Crystal, Space group, System, Functional, Result, experiment
manganese(II) titanate-I, -, -, DFT-r2SCAN, density 4.66 g/cm³; energy above competing phases -34 meV/atom; cohesive energy 6.11 eV/atom, density = 4.54 g/cm³ (298 K)
aluminate sodalite Ca4Al6O12Te, -, -, DFT-r2SCAN, density 2.77 g/cm³; energy above competing phases -5 meV/atom; cohesive energy 6.09 eV/atom, -
Hf9Mo4B, P63/mmc, -, DFT-r2SCAN, density 12.41 g/cm³; energy above competing phases -6 meV/atom; cohesive energy 6.33 eV/atom; states at Fermi level 0.57 per eV per atom, -
LiGe3P3, "Pbam, orthorhombic", -, DFT-r2SCAN, density 3.66 g/cm³; energy above competing phases -2 meV/atom; cohesive energy 3.56 eV/atom, -
Ho2SiI2, "R-3m, rhombohedral", -, r²SCAN+rVV10, density 6.43 g/cm³; energy above competing phases -28 meV/atom, -
zinc aluminum sulfide, "I-4, tetragonal", -, DFT-r2SCAN, density 2.82 g/cm³; energy above competing phases -23 meV/atom; cohesive energy 4.12 eV/atom, ZnAl2S4 (P63mc): density = 2.6 g/cm³
Ti3W(PO4)6, "R3, rhombohedral", -, DFT-r2SCAN, density 3.25 g/cm³; energy above competing phases 2 meV/atom; cohesive energy 5.90 eV/atom, -
Cs24LaPr7Sb16O48, "P-3m1, trigonal", -, DFT-r2SCAN, density 5.20 g/cm³; energy above competing phases 0 meV/atom, -
GeIr2O6, "C2/m, monoclinic", -, r²SCAN+rVV10, density 10.36 g/cm³; energy above competing phases 201 meV/atom; cohesive energy 5.13 eV/atom, -
Ti5Sb3, "Pnma, orthorhombic", -, DFT-PBEsol, density 6.80 g/cm³; energy above competing phases -2 meV/atom; states at Fermi level 0.76 per eV per atom, -
Ca5Ga2N4, "Cmce, orthorhombic", -, DFT-r2SCAN, density 3.43 g/cm³; energy above competing phases -10 meV/atom; cohesive energy 4.14 eV/atom; states at Fermi level 0.22 per eV per atom, "Ca5Ga2N4 (phase not stated): density = 3.42 g/cm³ (orthorhombic, X-ray density)"
Ti7SnV16O32, "I-42m, tetragonal", -, r²SCAN+U, density 4.73 g/cm³; energy above competing phases 46 meV/atom, -
Mg2Si, Fm-3m, no spin, DFT-r2SCAN, density 2.00 g/cm³; cohesive energy 2.90 eV/atom, "Mg2Si (antifluorite, Fm-3m): density = 2 g/cm³"
FeCo2B, "Pnma, orthorhombic", -, DFT-r2SCAN, density 8.06 g/cm³; energy above competing phases 74 meV/atom; cohesive energy 5.24 eV/atom; states at Fermi level 0.59 per eV per atom, -
Bi23WTe24Se24, "P1, triclinic", -, r²SCAN+rVV10, density 7.27 g/cm³; energy above competing phases 79 meV/atom; cohesive energy 2.92 eV/atom; states at Fermi level 0.07 per eV per atom, -
Fe3CoAl, Cm, -, DFT-r2SCAN, density 7.09 g/cm³; energy above competing phases 53 meV/atom; cohesive energy 4.65 eV/atom; states at Fermi level 0.52 per eV per atom, -
TlCaF3, "R3m, rhombohedral", -, DFT-r2SCAN, density 5.64 g/cm³; energy above competing phases 38 meV/atom; cohesive energy 4.62 eV/atom, -
Ba3Ta4NbO15, "P4/mbm, tetragonal", -, DFT-r2SCAN, density 7.67 g/cm³; energy above competing phases 9 meV/atom; cohesive energy 7.02 eV/atom; states at Fermi level 0.12 per eV per atom, -
Ba4LaO4N, "I4, tetragonal", -, DFT-r2SCAN, density 6.08 g/cm³; cohesive energy 5.31 eV/atom, -
CaCuP, "P63/mmc, hexagonal", -, r²SCAN+rVV10, density 4.11 g/cm³; energy above competing phases -125 meV/atom; cohesive energy 4.30 eV/atom; states at Fermi level 0.04 per eV per atom, -
Li7O2Br2Cl, "I4/mmm, tetragonal", -, DFT-r2SCAN, density 2.82 g/cm³; energy above competing phases 17 meV/atom; cohesive energy 3.62 eV/atom, -
Cd31RuO16Te16, "C2, monoclinic", -, DFT-r2SCAN, density 6.45 g/cm³; energy above competing phases 156 meV/atom; cohesive energy 2.64 eV/atom; states at Fermi level 0.00 per eV per atom, -
ilmenite-type magnesium metastannate, "R-3, rhombohedral", -, DFT-r2SCAN, density 5.62 g/cm³; energy above competing phases 9 meV/atom; cohesive energy 5.01 eV/atom, -
LiGdCu4, "F-43m, cubic", -, DFT-r2SCAN, density 7.72 g/cm³; energy above competing phases -13 meV/atom; cohesive energy 3.69 eV/atom; states at Fermi level 0.57 per eV per atom, -
CdBiAs, "C2/m, monoclinic", -, r²SCAN+rVV10, density 8.41 g/cm³; energy above competing phases 143 meV/atom; cohesive energy 2.27 eV/atom; states at Fermi level 0.16 per eV per atom, -
palladium monoselenide, "P42/m, tetragonal", -, r²SCAN+rVV10, density 7.78 g/cm³; energy above competing phases -15 meV/atom; cohesive energy 3.95 eV/atom; states at Fermi level 0.05 per eV per atom, density = 7.8 g/cm³
Th2Cu, I4/mcm, -, DFT-PBEsol, density 12.00 g/cm³; energy above competing phases 9 meV/atom; states at Fermi level 1.16 per eV per atom, -
MnIn31O32, "I4mm, tetragonal", -, DFT-r2SCAN, density 5.91 g/cm³; energy above competing phases 15 meV/atom; cohesive energy 4.18 eV/atom, -
Ti4MoRe5, P4/mmm, -, DFT-r2SCAN, density 13.48 g/cm³; energy above competing phases 34 meV/atom; cohesive energy 6.61 eV/atom; states at Fermi level 0.59 per eV per atom, -
Ag3TiTe4, P-43m, -, DFT-r2SCAN, density 5.43 g/cm³; energy above competing phases 33 meV/atom; cohesive energy 3.13 eV/atom; states at Fermi level 0.81 per eV per atom, -
Mg8In7WF40, "C2, monoclinic", -, DFT-r2SCAN, density 4.39 g/cm³; energy above competing phases 57 meV/atom; cohesive energy 4.48 eV/atom, -
Zr9O2N4, "C2/m, monoclinic", -, DFT-r2SCAN, density 6.93 g/cm³; energy above competing phases 64 meV/atom; cohesive energy 6.87 eV/atom; states at Fermi level 0.41 per eV per atom, -